Crystal & Symmetry & System & Functional & Remark & Result \\
\hline
RuIn$_3$ & P4$_2$/mnm & Ru monovacancy, growth conditions giving the lowest defect formation energy & r2SCAN with HSE06 band edges & - & E$_{form}$ at the VBM (q = -2) 1.74 eV \\
GaAl$_4$Sb$_5$ & Imm2 & substitutional C impurity at the Sb site, 4d site at (0, 0.3, 0.75), at the chemical potential limit giving the lowest defect formation energy & r2SCAN+rVV10 with HSE06 band edges & - & E$_{form}$ at the VBM (q = 0) 2.05 eV; E$_{form}$ at the VBM (q = -1) 2.08 eV \\
Cd3Te2Se & Cc & N on Te's site, site 4a at 0.38 0.25 0.64, in the growth that favours it most & r2SCAN+rVV10 with HSE06 band edges & - & E$_{form}$ at the VBM (q = 0) 3.59 eV; E$_{form}$ at the VBM (q = -1) 3.65 eV \\
BaAuSF & Cmme & F antisite on the S site, growth conditions giving the lowest defect formation energy & r2SCAN with HSE06 band edges & - & E$_{form}$ at the VBM (q = +1) 1.99 eV; E$_{form}$ at the VBM (q = 0) 2.36 eV; E$_{form}$ at the VBM (q = -1) 2.85 eV; E$_{form}$ at the VBM (q = -2) 5.06 eV; E$_{form}$ at the VBM (q = -3) 6.85 eV \\
sillenite Bi$_{12}$TiO$_{20}$ & - & Bi interstitial, growth conditions giving the lowest defect formation energy & r2SCAN with HSE06 band edges & further charges may be stable & E$_{form}$ at the VBM (q = +3) -3.23 eV; E$_{form}$ at the VBM (q = +1) 1.77 eV \\
CdGa$_4$As$_4$Se & R3m & substitutional Li impurity at the Cd site, growth conditions giving the lowest defect formation energy & r2SCAN with HSE06 band edges & - & E$_{form}$ at the VBM (q = 0) 0.68 eV; E$_{form}$ at the VBM (q = -1) 0.72 eV \\
BiInS$_3$ & Pnma & substitutional Sn impurity at the In site, growth conditions giving the lowest defect formation energy & r2SCAN+rVV10 with HSE06 band edges & - & E$_{form}$ at the VBM (q = +1) -1.44 eV; E$_{form}$ at the VBM (q = -1) 2.50 eV \\
BaSc$_2$Si$_3$O$_{10}$ & P2$_1$/m & substitutional Sm impurity at the Sc site, growth conditions giving the lowest defect formation energy & r2SCAN with HSE06 band edges & - & E$_{form}$ at the VBM (q = 0) 0.20 eV \\
GaAl4P5 & Imm2 & P on Al's site, site 4d at 0 0.4 0, in the growth that favours it most & r2SCAN with HSE06 band edges & - & E$_{form}$ at the VBM (q = +2) -0.80 eV; E$_{form}$ at the VBM (q = +1) 0.47 eV; E$_{form}$ at the VBM (q = 0) 2.03 eV; E$_{form}$ at the VBM (q = -1) 4.26 eV; E$_{form}$ at the VBM (q = -2) 7.04 eV \\
stannite Cu$_2$ZnSiS$_4$ & I$\bar{4}$2m & substitutional P impurity at the Si site, growth conditions giving the lowest defect formation energy & r2SCAN with HSE06 band edges & - & E$_{form}$ at the VBM (q = +1) 0.20 eV; E$_{form}$ at the VBM (q = 0) 1.74 eV; E$_{form}$ at the VBM (q = -1) 3.54 eV; E$_{form}$ at the VBM (q = -2) 6.19 eV; E$_{form}$ at the VBM (q = -3) 9.23 eV \\
wurtzite BeSe & - & Se interstitial, growth conditions giving the lowest defect formation energy & r2SCAN with HSE06 band edges & further charges may be stable & E$_{form}$ at the VBM (q = +2) 3.22 eV; E$_{form}$ at the VBM (q = +1) 3.49 eV; E$_{form}$ at the VBM (q = 0) 4.05 eV; E$_{form}$ at the VBM (q = -2) 9.97 eV \\
MgAs4 & P41212 & S on As's site, site 8b at 0.02 0.9 0.13, in the growth that favours it most & r2SCAN with HSE06 band edges & - & E$_{form}$ at the VBM (q = +1) 1.01 eV; E$_{form}$ at the VBM (q = 0) 1.95 eV; E$_{form}$ at the VBM (q = -1) 3.24 eV \\